Calculated properties

Within rev-vdW-DF2 with HSE06 band edges, Sb_Zn in ordered Mg0.25Zn0.75Se in P-43m (an ordered alloy, with the pure elements as reservoirs) (remark: not checked against measurements) is found to have a formation energy with Fermi level in mid gap of 2.28 eV and a most stable charge with Fermi level in mid gap of 1 e. Within LAK on r2SCAN geometries, a Ga atom (bonded to 5 O; 2.52 Å from the defect) at interstitial H (charge +1; as a hydroxyl; nearest metals Ga at 2.3 Å, Ga at 2.5 Å, In at 2.5 Å, Ga at 2.6 Å and Ga at 3.0 Å) in indium gallium oxide (amorphous, 1 In per 5 Ga) (remark: such values missed their lab check; a learned potential made the glass; the sign means little, as η is near 1) is found to have a quadrupole coupling C_Q of ⁷¹Ga of 15.2 MHz. Within r2SCAN+rVV10, the band of the bend of OH bonded to three La (mixed with the bend of OH bonded to Hf and two La; the 2nd highest in wavenumber of 4 such; 2 modes per cell) at the reacting site before the step O-H* + O-HfCl3* → (O)2HfCl2* + HCl (earlier: HfCl4 binds at O-H and loses Cl as HCl) on hydroxylated hexagonal La2O3(0001), with 10.0 OH per nm² (1.2 nm² cell) (remark: one of several forms of this termination) is found to have a share of the named motion in the band of 73 %. Within RPBE//rev-vdW-DF2, the reaction Si3H8* → SiH3SiH2* + SiH3* on Si-terminated tetragonal MoSi2(112) precovered with 3.6 (Cp) per nm² (1.65 nm² cell) (remark: the barrier may be too high, as the path starts above the reactants' lowest state; the layer rearranges into a higher form than its reference, and a lower one may exist; the search may have missed a lower arrangement of the layer) is found to have an energy of the transition state relative to the gas-phase reactant of 2.92 eV. An N atom (bonded to 2 C and Si, and to W of the surface) of intact adsorbed SiMe3(NEt2) on bare W(110) (coverage 0.88 per nm²) was studied in r2SCAN on r2SCAN+rVV10 geometries, where its Bader charge of N (ground state) equals -1.44 e, its Bader charge of N (with the core hole, counting its charge) equals -1.30 e and its adsorbate's gain of Bader electrons with the core hole (which overstates the charge transfer) equals 0.43. SiCl3CH3* → CH3* + SiCl3* on Si-terminated Mo5Si3(110) was studied in rev-vdW-DF2 (remark: this method missed its lab check; a lower path, on which other bonds change too, may exist; only an estimate, as no saddle converged), where its activation barrier from the adsorbed reactant equals 1.28 eV and its energy of the transition state relative to the gas-phase reactant equals 0.86 eV. Within r2SCAN+rVV10, one Xe atom in a-TiSi2O6 (at one cell's bottleneck, in a ring of 4 Ti, 4 Si and 8 O atoms, centred 1.49 Å from the nearest atom of the undisturbed glass, closest contact Xe to O 2.76 Å) (remark: a learned potential made the glass; bonds of the glass change) is found to have a length of the hop over the barrier of 6.7 Å, a largest net move of an atom of the glass in the hop over the barrier of 0.7 Å, a barrier of that single hop from its shallower side (at coarser settings) of 1.94 eV and a barrier of that single hop from its deeper side (at coarser settings) of 2.20 eV. Within r2SCAN+rVV10, (001)-oriented polar orthorhombic Hf0.5Zr0.5O2 (space group Pca2_1) between short-circuited (110)-oriented molybdenum electrodes (8 cation planes thick, ordered alloy, bcc Mo strained to fit the film, abrupt single-domain model, polarization counted from cubic fluorite, with Zn in place of all the outermost cations and 1 O removed for each outermost cation at its top interface, polarized away from the top interface, planes counted from the interface that the polarization points away from) (remark: not checked against measurements) is found to have a density of states at the Fermi level in cation plane 1 of 0.069 per eV per cation, a density of states at the Fermi level in cation plane 2 of 0.0093 per eV per cation, a density of states at the Fermi level in cation plane 3 of 0.00079 per eV per cation, a density of states at the Fermi level in cation plane 4 of 5.8e-05 per eV per cation, a density of states at the Fermi level in cation plane 5 of 4.8e-05 per eV per cation and a density of states at the Fermi level in cation plane 6 of 0.00059 per eV per cation. the reaction Cu(P(CH3)3)(acac)* → Cu(P(CH3)3)* + acac* on Al-terminated θ-CuAl2(001) precovered with 10.9 Al per nm² (1.83 nm² cell, acac: acetylacetonate) was studied in optB88-vdW//rev-vdW-DF2 (remark: the same calculation in rev-vdW-DF2 missed its lab check on clean surfaces' barriers; the surface itself rearranges; an adsorbed state may be short-lived; it may split as it lands; the saddle has no imaginary mode on a rigid slab; an earlier saddle may be higher; the top lies below the separated reactants or products), where its activation barrier from the adsorbed reactant equals -0.06 eV. The W_In–O_i pair in bixbyite indium sesquioxide in Ia-3 (charge +1, C1 symmetry, local vibrational mode: the 3rd highest of 5, mostly of atoms other than the defect's O) was studied in r2SCAN meta-GGA (remark: its lab check passed, but had no case like this), where its harmonic wavenumber equals 687 cm-1 and its harmonic wavenumber (¹⁸O in place of ¹⁶O at the defect's O) equals 685 cm-1. A Zn atom (bonded to 4 O; 3.86 Å from the defect) at an O vacancy with one H 4.0 Å away (charge -1; as H on metal; the missing O was bonded to 4 Zn; the metals nearest to the vacant site are In at 1.9 Å, Zn at 2.0 Å, Zn at 2.0 Å, Zn at 2.0 Å and In at 3.2 Å) in indium zinc oxide (amorphous, 1 In per 5 Zn) was studied in r2SCAN meta-GGA (remark: not checked against measurements; a learned potential made the glass; it may ionize in a larger cell; metals trap two of the electrons, and in HSE06 such forms are almost never as stable as charge +1; without the cell's charged background, about 0.2 eV higher per unit of positive charge; with the core hole its sign may differ), where its initial-state Zn 1s binding-energy shift (relative to its element's mean in the defect-free film) equals -0.07 eV and its initial-state Zn 1s binding-energy shift (relative to the same atom without the defect) equals 0.23 eV. An isolated [2-1-10] wire in vacuum, 0.66 nm in diameter, of Al3Ni2 in P-3m1 (10 atoms per repeat, as Al6Ni4) was studied in PBEsol on rescaled r2SCAN geometries (remark: not checked against measurements), where its excess energy over the bulk crystal (0 K) equals 1.135 eV/atom and its excess energy per nominal surface area (0 K) equals 2.21 J/m².